Simulation summary

- (110) Tl2Cu2SnTe4 surface in Fmm2: r2SCAN+rVV10 ionization potential 5.10 eV
- ErNiGe in Pnma: r2SCAN meta-GGA energy of formation -0.86 eV per atom
- Nb4ZnSi in P4/mcc: r2SCAN meta-GGA bulk modulus 185 GPa
- Pt4B3 in C2/c: r2SCAN meta-GGA bulk modulus 233 GPa
- (100) Er3InN surface in Pm-3m: RPBE adsorption energy of N by RPBE -2.84 eV
- V6PdGa in Pm-3: r2SCAN meta-GGA shear modulus 84 GPa, Young's modulus 215 GPa
- CaCd3Se4 in P-43m: r2SCAN+rVV10 volume 29.9 Å³ per atom
- Mg2VO3 in P-3m1: r2SCAN meta-GGA largest atomic moment 2.09 μB, magnetisation 0.00 T, lead of parallel spins over the best other order -357 meV per magnetic atom